LAK on r2SCAN geometries gives a Ga atom (neighbours O at 1.79, 1.85, 1.86 and 1.94 Å; nearest metal Zn at 2.76 Å; 1.73 Å from the defect) at an O vacancy (charge +2; the missing O was bonded to 2 In and 1 Ga; nearest metals Ga at 1.7 Å, In at 2.5 Å, In at 2.7 Å, Zn at 3.1 Å and In at 3.4 Å) in InGaZnO4 (amorphous, low density, 4.75 g/cm³) (remark: such values missed their lab check; a learned potential made the glass) a ⁷¹Ga C_Q of 24.6 MHz and a η (EFG) of 0.46.